Calculated properties

| compound | symmetry | case | functional | result |
|---|---|---|---|---|
| ZnSr6N | #12 | - | r²SCAN+rVV10 | heat of formation -0.2 eV/atom |
| AuMg2 | #62 | (210)-oriented surface, top layer MgAu, then Mg | r²SCAN | E_vac − EF 4.0 eV |
| Cd2IBr3 | #12 | - | r²SCAN+rVV10 | heat of formation -1.0 eV/atom |
| Ir5RhB4 | #12 | (001)-oriented surface, top layer Ir, then Ir and B | r²SCAN | E_vac − EF 5.1 eV |